DFT results

| Compound | Symmetry | Case | Theory | Remark | Result |
|---|---|---|---|---|---|
| MnCrSnO$_{6}$ | P4$_{2}$nm | temp. 300 K | r2SCAN+U | - | third-order anharmonic force in classically sampled thermal configurations as a percent of the harmonic force 13; percentage of the inverse lifetime of heat-carrying phonons due to four-phonon collisions 2; wave-like tunneling share of κ$_{L}$ in percent 3 |
| titanium arsenide | P6$_{3}$/mmc | - | r2SCAN meta-GGA | - | single-axis rms displacement u$_{rms}$ (Ti, 298 K) 0.074 Å; single-axis rms displacement u$_{rms}$ (As, 298 K) 0.067 Å |
| Cu$_{3}$AsSe$_{3}$S | Cm | - | r2SCAN+SOC | The undoped crystal's own electrons and holes change the coefficient by 10 μV/K or more up to 10²¹ per cm³ at 300 K, up to 10²¹ at 600 K and up to 10²¹ at 900 K, and the second set's often at heavier doping and lower temperature too. Those values hang on the overlap, and on giving electrons and holes the same relaxation time. r2SCAN can close a real gap. HSE06 gives these bands no gap | undoped electrical conductivity over relaxation time along the best-conducting direction at room temperature 54 ×10¹⁸ per Ω m s; undoped electrical conductivity over relaxation time along the best-conducting direction at 600 K 58 ×10¹⁸ per Ω m s; undoped electrical conductivity over relaxation time along the best-conducting direction at 900 K 65 ×10¹⁸ per Ω m s; undoped σ/τ along the second-best conducting axis at room temperature 49 ×10¹⁸ per Ω m s; undoped σ/τ along the second-best conducting axis at 600 K 54 ×10¹⁸ per Ω m s; undoped σ/τ along the second-best conducting axis at 900 K 61 ×10¹⁸ per Ω m s |
| SrS2 | I4/mcm | - | HSE06 hybrid DFT | - | high-frequency dielectric constant 4.75; refractive index 2.18; Δn 0.237; normal-incidence reflectance below the band gap 0.138; optical polarizability 9.57 Å³ per formula unit |